Task: estimate the DFT (PBEsol) result for Si-for-Ti substitution in a monoclinic HfO2(010) stack with TiN(001) electrodes on both sides and 3.7 extra O per nm² (electrode termination layer at interface 1, bonded to 5 N and 1 O atoms, sheet density 9.4×10¹³/cm²) (remark: one site in one model; not checked against measurements).
Answer: formation energy at the electrode's Fermi level (against Si and hcp Ti) 2.92 eV